PBEsol ΔSCF on r2SCAN geometries predicts that a defect pair of the O vacancy and Ge on the Y site in C-type yttrium oxide (charge +3, on the Y site with 6 O at 2.25 to 2.33 Å, atom: Ge with 4 O at 1.79 to 1.84 Å, part of the defect) (remark: such values missed their lab check) has a Ge 2p core-level binding energy shift relative to substitutional Ge on the Y site in charge state +1 of 0.48 eV. r²SCAN gives a single Br atom inserted into amorphous Ti37Al27C36 (mean of the values at each cell's most stable position) (remark: a most stable site has a host atom moved to another place, and a lower one may have been missed; a learned potential made the glass) a distance from Br to the nearest host atom of 2.51 angstrom and a coordination of Br of 5.3. RPBE + harmonic transition-state theory on rescaled rev-vdW-DF2 geometries and vibrations predicts that out-diffusion of hydrogen at the (0001) face of titanium (1.9 H atoms per nm², from the lowest-energy site 2.15–4.3 Å below the surface to the lowest-energy site up to 2.15 Å below it, without tunneling) (remark: the same calculation in rev-vdW-DF2 missed its lab check; magnetic, but relaxed without spin) has a common logarithm of the first-order rate constant (s⁻¹) at 200 °C of 7.5, a common logarithm of the first-order rate constant (s⁻¹) at 300 °C of 8.5 and a common logarithm of the first-order rate constant (s⁻¹) at 400 °C of 9.2. rev-vdW-DF2 gives a bilayer of WSiGeN4 (N-Ge-N-W-N-Si-N from the bottom) on WSi2N4 sliding from AbBcBbA BaAcAaB to AbBcBbA CbBaBbC stacking (bottom-up stacking notation, uppercase anions, strained into a commensurate 1×1 cell) (remark: not checked against measurements) an a of 2.933 angstrom, a change in the potential step ΔV = V(vacuum above) − V(vacuum below) of -86.4 mV, a switchable 2D sheet polarization (half the size of the change in dipole per area normal to the plane) of 0.383 pC/m and a peak interlayer shear stress (out of AbBcBbA BaAcAaB stacking) of 1021 MPa.